DFT results

H-terminated Si(111) (initially one H per surface Si) with 0.9 H atoms per nm² replaced by F, recoil ejection of F from the surface, one trajectory with 6.639 eV imparted along the outward normal to the topmost atom, F, held to the surface by 1 F-Si bond, 1.15 nm² surface cell at 0 K / r²SCAN molecular dynamics / strongest attractive force pulling the fluorine atom back towards the surface: 3.93 eV/Å / upward shift of the fluorine atom where the force is largest: 0.45 Å / ejection angle from the surface normal as the F clears the surface: 1 ° / kinetic energy of the outgoing fluorine atom transverse to the surface normal as it comes free: 0.00 eV / instantaneous kinetic energy of the substrate atoms as the F breaks clear: 0.21 eV / greatest atomic displacement in the substrate at the instant the recoiling F escapes: 0.44 Å
F-modified Cu(111) (4.6 F nm⁻² added to the bare surface), recoil ejection of F from the surface, 0.66 nm² slab at 0 K, outermost F with 3 bonds to substrate Cu, launched at 4.279 eV along the outward normal, single run / r²SCAN molecular dynamics (remark: the fragment may still share charge with the slab where its flight was stopped) / strongest attractive force pulling the fluorine atom back towards the surface: 2.40 eV/Å / upward shift of the fluorine atom where the force is largest: 0.80 Å / ejection angle from the surface normal as the F clears the surface: 1 ° / kinetic energy of the outgoing fluorine atom transverse to the surface normal as it comes free: 0.00 eV / instantaneous kinetic energy of the substrate atoms as the F breaks clear: 0.06 eV / greatest atomic displacement in the substrate at the instant the recoiling F escapes: 0.11 Å
fluorinated monoclinic HfO2(001), with 7.6 bridging F per nm², recoil ejection of F from the surface, kick 25° from the outward normal at a random open azimuth to the F atom, which has 2 F-Hf bonds to the surface and is outermost, 1.06 nm² cell at 0 K, one trajectory after a recoil of 9.732 eV / r²SCAN molecular dynamics (remark: the fragment may still share charge with the slab where its flight was stopped) / strongest attractive force pulling the fluorine atom back towards the surface: 3.18 eV/Å / upward shift of the fluorine atom where the force is largest: 0.81 Å / ejection angle from the surface normal as the F clears the surface: 38 ° / kinetic energy of the outgoing fluorine atom transverse to the surface normal as it comes free: 1.12 eV / instantaneous kinetic energy of the substrate atoms as the F breaks clear: 0.38 eV / greatest atomic displacement in the substrate at the instant the recoiling F escapes: 0.34 Å